Simulation summary

crystal	space group	system	theory	result
Ge2TeSe4S2	C2, monoclinic	uniaxially strained by -2% along [010]	LDA	DOS near E_F (about ±0.2 eV) 0.196 states/eV per atom; elastic strain energy 2.101 meV/atom; axial stress under uniaxial loading (tensile positive) -1.546 GPa
Zr-Al compound ZrAl2	P6/mmm, hexagonal	-	HSE06	DOS near E_F (about ±0.2 eV) 0.304 states/eV per atom; average band velocity magnitude at E_F 7.913 10⁵ m/s